{"formula": "GaAlAsSb", "sg": "No. 156", "xc": "PET-OMAD-S (machine-learned potential)", "atomic volume [A^3/atom]": 25.6}
{"formula": "In2GaAlAs4", "sg": "No. 156", "xc": "r2SCAN", "remark": "without LO-TO splitting", "highest phonon wavenumber at q = 0 (without LO–TO splitting) [cm^-1]": 357}
{"formula": "Zn2Hg2SeTe3", "sg": "No. 25", "xc": "PBEsol", "θ_D from elastic constants [K]": 173.8}
{"formula": "Li2H6PtO6", "sg": "No. 147", "case": "-0.75% biaxial strain in the (0001) plane", "xc": "rVV10", "atomic volume [A^3/atom]": 7.5}
{"formula": "BaSr2CaS4", "sg": "No. 65", "xc": "r2SCAN", "orientationally averaged effective hole mass (harmonic average) [mₑ]": 0.572, "ω_max(Γ) of the simulation cell [cm^-1]": 250.3, "E_mix (ref. Sr3CaS4 and Ba3CaS4, both Cmmm) [meV atom⁻¹]": -1.842}
{"formula": "InGa3Al2Sb6", "sg": "No. 156", "xc": "PBEsol", "Hill shear modulus [GPa]": 26.61, "Young's modulus E in the Hill approximation [GPa]": 67.73, "elastic stiffness constant C11 [GPa]": 88.18, "elastic stiffness constant C12 [GPa]": 34.58, "elastic stiffness constant C13 [GPa]": 24.33, "elastic stiffness constant C33 [GPa]": 104.0}
{"formula": "NaLi3Sn2O6", "sg": "No. 1", "xc": "PBEsol", "relative permittivity ε_r (electronic contribution, averaged over directions)": 3.330, "zero-frequency electronic refractive index (directional average)": 1.825}
{"formula": "Li2O (lithium oxide)", "sg": "No. 225", "case": "+1% uniaxial strain along [001], other dimensions held", "xc": "PBEsol", "strain energy [meV atom⁻¹]": 0.310, "uniaxial stress (tension positive) [GPa]": 2.068}